Calculated properties

Calculations on I trapped at a vacancy in rhodium (Rh) [Fm-3m] (I next to 12 Rh) with r2SCAN yield a QTAIM atomic charge q(I) of 0.25 e and an I Bader volume of 17.0 Å³.
Calculations on an I atom (bonded to Hf, and to 3 W of the surface; one of 2 alike) of intact adsorbed HfI4 on pristine W(110) (coverage 0.88 per nm²) with r2SCAN on r2SCAN+rVV10 geometries (remark: partly dissociated, with a bond stretched by over 18%) yield an atoms-in-molecules (AIM) charge on I in the ground state of -0.46 e, a Bader charge of I with the core hole (hole charge included) of -0.12 e and a screening electrons gained by the adsorbate with the core hole (Bader count, which overstates charge transfer) of 0.75.
With r2SCAN on r2SCAN+rVV10 geometries, we obtain for an I atom (in HfI2; bonded to Hf, and to Hf of the surface; accepting an H bond from O) of the adsorbed product of the step O-H* + O-HfI3* → (O)2HfI2* + HI (earlier: HfI4 binds at O-H and loses I as HI) on hydroxylated monoclinic HfO2(-111), with 2.3 terminal OH and 2.3 bridging OH per nm² (coverage 0.76 per nm²) (remark: the product may have lower forms) an atoms-in-molecules (AIM) charge on I in the ground state of -0.62 e, a Bader charge of I with the core hole (hole charge included) of 0.08 e and a screening electrons gained by the adsorbate with the core hole (Bader count, which overstates charge transfer) of 0.24.
With r2SCAN on r2SCAN+rVV10 geometries, we obtain for an I atom (bonded to Hf, and to Mo of the surface) of intact adsorbed HfI4 on half-monolayer (2×1) phase of O in triply coordinated sites on Mo(110) (coverage 0.89 per nm²) an atoms-in-molecules (AIM) charge on I in the ground state of -0.42 e, a Bader charge of I with the core hole (hole charge included) of 0.02 e and a screening electrons gained by the adsorbate with the core hole (Bader count, which overstates charge transfer) of 0.66.
Calculations on an I atom (in a molecule with no bond to the surface; accepting 2 H bonds from O) of intact adsorbed SiH2I2 on a-Al2O3 (7.2 OH/nm²) (coverage 0.90 per nm²) with r2SCAN on r2SCAN+rVV10 geometries (remark: one small patch, and a learned potential made the glass; the surface is metastable, as it has a lower form; partly dissociated, with a bond stretched by over 18%; a bond of the surface opens) yield an atoms-in-molecules (AIM) charge on I in the ground state of -0.64 e, a Bader charge of I with the core hole (hole charge included) of 0.07 e and a screening electrons gained by the adsorbate with the core hole (Bader count, which overstates charge transfer) of 0.16.
With r2SCAN on r2SCAN+rVV10 geometries, we obtain for an I atom (bonded to Si, and to Ru of the surface) of intact adsorbed SiH2I2 on (0001) face of ruthenium with 25% of its hcp hollows filled by oxygen in a 2×2 superstructure (coverage 0.99 per nm²) (remark: at best metastable, as a reacted form is lower) an atoms-in-molecules (AIM) charge on I in the ground state of -0.24 e, a Bader charge of I with the core hole (hole charge included) of 0.08 e and a screening electrons gained by the adsorbate with the core hole (Bader count, which overstates charge transfer) of 0.66.
With r2SCAN on r2SCAN+rVV10 geometries, we obtain for an I atom (bonded to Si; one of 3 alike) of intact adsorbed SiI4 on bare Si(100), with buckled dimers (p(2×2)) (coverage 0.85 per nm²) (remark: at best metastable, as a reacted form is lower) an atoms-in-molecules (AIM) charge on I in the ground state of -0.45 e.